DFT results

With r2SCAN meta-GGA, we obtain for Zr2Ge3 [Pmmn] an energy of formation of -0.7 eV per atom.

With r2SCAN meta-GGA, we obtain for Ti3Te2O12 [P312] a shear modulus of 68 GPa and a Young's modulus of 174 GPa.

With G0W0@r2SCAN, with spin-orbit coupling where it matters, at 300 K, we obtain for β-bismuth oxide (start: r²SCAN, carriers: electrons) a density-of-states mass of the electrons by G0W0 of 0.36 mₑ.

Calculations on Zn3BeSe4 [P-4m2] with r2SCAN+rVV10 yield a net moment of 0.0 μB per atom.

With r2SCAN+rVV10, we obtain for MgSi4C4O [P3m1] a volume of 10 Å³ per atom.

With r2SCAN meta-GGA, we obtain for KCu4S3 [P4/mmm] a shear modulus of 21 GPa and a Young's modulus of 57 GPa.

Calculations on Cs2RbYH5F [I4mm] with r2SCAN meta-GGA yield a volume of 23 Å³ per atom.

With r2SCAN+rVV10, we obtain for NaInTe2 [I-42d] a bulk modulus of 20 GPa.